First-principles data

In the lab, CaI2 (P-3m1) shows a band gap of 6.0 eV. CaI2 (Pnnm) was studied in HSE06, where its calculated width of the largest electronic gap close to EF equals 4.662 eV and its calculated gap between the highest occupied and lowest unoccupied levels equals 4.662 eV.

A neutral Zr vacancy (VZr) (site 1 of 3) in Hf2Zr3CN4 (Cm) (vs. pure elements, 30 atoms/cell) was studied in r²SCAN, where its defect formation enthalpy ΔHf equals 5.2 eV.

Within PBEsol, W3Ge2Si4(100) (C2/m) (6.0 Å slab) is found to have a work function φ of 5.0 eV.

Within MS2, RhSi(001) (P21/c) (7.7 Å slab) is found to have a density of states within about 0.2 eV of the Fermi energy of 0.360 states/eV per atom.